## amorphous InGaO_x (In/Ga = 1/1), O atom (bonded to 3 In and 1 Ga; 3.42 Å from the defect) at interstitial H (charge -1; as a hydroxyl; nearest metals Ga at 2.3 Å, Ga at 2.6 Å, In at 2.6 Å, In at 2.9 Å and Ga at 3.1 Å)
LAK on r2SCAN geometries results
remark: such values missed their lab check; a learned potential made the glass; metals trap two of the electrons, and in HSE06 such forms are almost never as stable as charge +1; includes a lasting rearrangement of the glass
quadrupole coupling C_Q of ¹⁷O: 1.56 MHz

## association complex formed by SnCl2 and Ga(CH3)3 in the gas phase before they exchange ligands to yield Sn(CH3)Cl and Ga(CH3)2Cl, multiplicity = 1
r2SCAN-D4//ωB97X-D3(BJ) results
remark: not checked against measurements
enthalpy at 298 K relative to the separated reactants: -22.5 kJ/mol

## polar orthorhombic HfO2 (space group Pca2_1) with 3.12% of the cations replaced by Al and 1.56% of the anions replaced by H, zero stress, single Hf31AlO63H SQS, homogeneous polarization switching via Pbcm, O ions crossing the cation planes
HSE06 on r2SCAN+rVV10 geometries results
calculated band gap (at the transition state): 5.85 eV

## gaseous Al2(C2H7N2)2(Me)4 (C2H7N2 has SMILES CN(C)[NH-]), from the crystal with space group P-1, 1 formula unit per primitive cell, hypothetical packing copied from the Ga analogue
rev-vdW-DF2 results
lowest harmonic wavenumber: 7 cm-1

## gas-phase chlorination of allyl(dicarbonyl)cyclopentadienylmolybdenum by SiCl4, giving dicarbonylchlorido(cyclopentadienyl)molybdenum and SiCl3CH2CHCH2
ωB97X-D3(BJ) results
Mo-C distance (reacting bond in the first reactant): 2.20 Å
Mo-C Mayer bond order (reacting bond in the first reactant): 1.98
Hirshfeld charge on the Mo in the first reactant: 0.38 e
Si-Cl distance (reacting bond in the second reactant): 2.02 Å
Si-Cl Mayer bond order (reacting bond in the second reactant): 1.25
Hirshfeld charge on the Si in the second reactant: 0.34 e

## amorphous InZnO_x (In/Zn = 1/3), Zn atom (bonded to 3 O; to 4 O without the defect; 2.13 Å from the defect) at an O vacancy with one H 4.1 Å away (charge -1; as H on metal; the missing O was bonded to 1 In and 3 Zn; the metals nearest to the vacant site are In at 1.4 Å, Zn at 1.8 Å, Zn at 2.1 Å, Zn at 2.7 Å and Zn at 3.3 Å)
DFT-r2SCAN results
remark: such values missed their lab check; a learned potential made the glass; it may ionize in a larger cell; metals trap two of the electrons, and in HSE06 such forms are almost never as stable as charge +1
quadrupole coupling C_Q of ⁶⁷Zn: 28.3 MHz
field-gradient asymmetry η: 0.57

## bixbyite In2O3 [Ia-3], Hf on In's site next to a vacancy of O, on the In site with 6 O neighbours at a mean 2.19 Å, net spin 1 μB at charge +2 and 0 μB at charge +1
DFT-HSE06 results
remark: the pair isn't bound at some charges; the host also self-traps holes; such values missed their lab check
emission width at 0 K (hole capture at charge +1): 0.41 eV

## α-cristobalite SiO2(101) with 4.9 NH2 per nm², reaction N-H* + BCl3 → N-BCl2* + HCl (first ligand exchange), 1.63 nm² cell
HSE06-D3(BJ)//r2SCAN+rVV10 with a CCSD(T) cluster correction results
remark: not checked against measurements; the surface is metastable, as it has a lower form
adsorption energy before reaction (negative if bound): -1.67 eV
reaction energy (from the separated reactants to the separated products): -0.69 eV
reaction energy (from the separated reactants to the adsorbed products, before desorption): -1.06 eV
desorption energy of the gaseous product: 0.38 eV

## amorphous In-Zn oxide (In:Zn = 1:2), In atom (bonded to 5 O; 3.64 Å from the defect) at interstitial H (charge -1; as H on metal; nearest metals Zn at 1.6 Å, Zn at 1.7 Å, Zn at 3.2 Å, Zn at 3.2 Å and Zn at 3.2 Å)
HSE06 on r2SCAN geometries results
remark: such values missed their lab check, which had only other elements; a learned potential made the glass; usually not the lowest form at this charge
quadrupole coupling C_Q of ¹¹⁵In: -297 MHz

## bare Al(111) slab, surface Al atom (bonded to 6 Al, and to Cl and W of the adsorbate; 0.4 Å above the adsorbate-free surface's top heavy atom; one of 2 alike) beside intact adsorbed WCl5, surface coverage 0.91 nm⁻²
r2SCAN+rVV10 results
remark: may be in another magnetic state
shortest bond length Al-Al: 2.80 Å
longest bond length Al-Al: 3.01 Å
bond length Al-Cl (to the adsorbate): 2.38 Å
bond length Al-W (to the adsorbate): 2.73 Å

## diamond-cubic Ge [Fd-3m], Cr on Ge's site, neutral, 2 unpaired electrons, 1e20 defects/cm³
PBEsol (partly with r2SCAN force constants) + T-matrix and Boltzmann transport results
remark: the same calculation in r2SCAN missed its lab check; leaves out scattering by the defect's spin or reorientation; from a small supercell, whose images affect the defect strongly; the host's gap nearly or wholly closes in this functional; sensitive to a small gap between the defect's levels
mean phonon-defect scattering rate from the mass change alone (0.5 THz): 0.0011 ns⁻¹
mean phonon-defect scattering rate from the mass change alone (1 THz): 0.020 ns⁻¹
mean phonon-defect scattering rate from the mass change alone (1.5 THz): 0.17 ns⁻¹
mean phonon-defect scattering rate from the mass change alone (2 THz): 1.3 ns⁻¹
mean phonon-defect scattering rate from the mass change alone (3 THz): 3.6 ns⁻¹
mean phonon-defect scattering rate from the mass change alone (4 THz): 0.77 ns⁻¹

## amorphous phase of In-Ga-Zn-O with 3:2:1 cation stoichiometry, Ga atom (bonded to 4 O; 3.67 Å from the defect) at an O vacancy with one H 3.5 Å away (charge -1; as H on metal; the missing O was bonded to 1 Ga and 3 Zn; the metals nearest to the vacant site are Zn at 1.5 Å, Ga at 1.7 Å, Zn at 2.0 Å, In at 3.3 Å and Ga at 3.5 Å)
LAK on r2SCAN geometries results
remark: such values missed their lab check; a learned potential made the glass; metals trap two of the electrons, and in HSE06 such forms are almost never as stable as charge +1
quadrupole coupling C_Q of ⁷¹Ga: 17.2 MHz